At the DFT (r2SCAN) level, monoclinic LaCsGeTe4 [P21] shows a potential well depth ΔE of the polar state of 13.8 meV atom⁻¹.
At the r2SCAN, an upper bound level, rhombohedral Mg3TeO6 [R3] shows a potential well depth ΔE of the polar state of 42.4 meV atom⁻¹ and an energy barrier for polarization reversal of 82.7 meV atom⁻¹.
At the r2SCAN+D4 level, GaO(OH) [R3m] shows a potential well depth ΔE of the polar state of 12.9 meV atom⁻¹ and an energy barrier for polarization reversal of 12.9 meV atom⁻¹.
At the r2SCAN, an upper bound level, rhombohedral Mg2LiNaCl6 [R3] shows a potential well depth ΔE of the polar state of 27.3 meV atom⁻¹ and an energy barrier for polarization reversal of 27.3 meV atom⁻¹.
At the r2SCAN+rVV10 level, monoclinic KOH·H2O [Cm] shows a potential well depth ΔE of the polar state of 84.6 meV atom⁻¹ and an energy barrier for polarization reversal of 84.6 meV atom⁻¹.
At the DFT (r2SCAN) level, HoBiCd2O6 [R3] shows a potential well depth ΔE of the polar state of 20.4 meV atom⁻¹ and an energy barrier for polarization reversal of 23.3 meV atom⁻¹.
According to DFT (r2SCAN), rhombohedral ScZnAgSe3 [R3m] has a potential well depth ΔE of the polar state of 0.8 meV atom⁻¹ and an energy barrier for polarization reversal of 12.3 meV atom⁻¹.
At the r2SCAN, an upper bound level, rhombohedral VTaLi2O6 [R3] shows a potential well depth ΔE of the polar state of 44.6 meV atom⁻¹ and an energy barrier for polarization reversal of 44.6 meV atom⁻¹.
At the r2SCAN, an upper bound level, monoclinic TaDyPb2O6 [C2/c] shows a potential well depth ΔE of the polar state of 0.0 meV atom⁻¹ and an energy barrier for polarization reversal of 0.0 meV atom⁻¹.
At the r2SCAN+D4 level, orthorhombic BiLiSe2 [Fdd2] shows a potential well depth ΔE of the polar state of 0.5 meV atom⁻¹ and an energy barrier for polarization reversal of 0.5 meV atom⁻¹.
According to DFT (r2SCAN), rhombohedral ScZn2CuS4 [R3m] has a potential well depth ΔE of the polar state of -37.7 meV atom⁻¹ and an energy barrier for polarization reversal of 52.1 meV atom⁻¹.
According to r2SCAN, an upper bound, orthorhombic SbF3 [Aea2] has a potential well depth ΔE of the polar state of 31.5 meV atom⁻¹ and an energy barrier for polarization reversal of 33.2 meV atom⁻¹.
According to r2SCAN+rVV10, orthorhombic TiO3H2 [Amm2] has a potential well depth ΔE of the polar state of 42.3 meV atom⁻¹ and an energy barrier for polarization reversal of 42.3 meV atom⁻¹.
At the r2SCAN+rVV10, an upper bound level, orthorhombic LiH2AsO4 [Fdd2] shows a potential well depth ΔE of the polar state of 5.3 meV atom⁻¹ and an energy barrier for polarization reversal of 5.3 meV atom⁻¹.
At the r2SCAN, an upper bound level, chiolite Al3Na5F14 shows a potential well depth ΔE of the polar state of 0.0 meV atom⁻¹ and an energy barrier for polarization reversal of 0.0 meV atom⁻¹.
According to r2SCAN+rVV10, an upper bound, orthorhombic CaBrCl [Pmn21] has a potential well depth ΔE of the polar state of 37.3 meV atom⁻¹ and an energy barrier for polarization reversal of 37.3 meV atom⁻¹.
At the r2SCAN, an upper bound level, Na2Ti2O5 [C2/m] shows a potential well depth ΔE of the polar state of 0.0 meV atom⁻¹ and an energy barrier for polarization reversal of 0.0 meV atom⁻¹.
According to r2SCAN+rVV10, an upper bound, hexagonal HgRb6Se4 [P63mc] has a potential well depth ΔE of the polar state of 34.5 meV atom⁻¹ and an energy barrier for polarization reversal of 34.5 meV atom⁻¹.
According to r2SCAN, an upper bound, tetragonal TiAlKO4 [I-4] has a potential well depth ΔE of the polar state of 0.0 meV atom⁻¹ and an energy barrier for polarization reversal of 0.0 meV atom⁻¹.
According to r2SCAN+rVV10, rhombohedral ScO2H [R3m] has a potential well depth ΔE of the polar state of 26.1 meV atom⁻¹ and an energy barrier for polarization reversal of 26.1 meV atom⁻¹.
At the r2SCAN+rVV10 level, trigonal CuLi3Br3Cl [P3m1] shows a potential well depth ΔE of the polar state of 33.4 meV atom⁻¹ and an energy barrier for polarization reversal of 33.4 meV atom⁻¹.
At the vdW-DF-cx level, tetragonal NbTlO3 [P4mm] shows a potential well depth ΔE of the polar state of 14.9 meV atom⁻¹.
At the r2SCAN+rVV10, an upper bound level, triclinic SnGeP2Se6 [P1] shows a potential well depth ΔE of the polar state of 6.5 meV atom⁻¹ and an energy barrier for polarization reversal of 24.8 meV atom⁻¹.
According to r2SCAN, an upper bound, tetragonal Be2LiBS4 [I-42m] has a potential well depth ΔE of the polar state of 0.0 meV atom⁻¹ and an energy barrier for polarization reversal of 0.0 meV atom⁻¹.
At the r2SCAN, an upper bound level, K3Ta3V2O14 [P31m] shows a potential well depth ΔE of the polar state of 47.6 meV atom⁻¹ and an energy barrier for polarization reversal of 47.6 meV atom⁻¹.
At the r2SCAN, an upper bound level, AlSnF5 [P4] shows a potential well depth ΔE of the polar state of 69.1 meV atom⁻¹ and an energy barrier for polarization reversal of 69.1 meV atom⁻¹.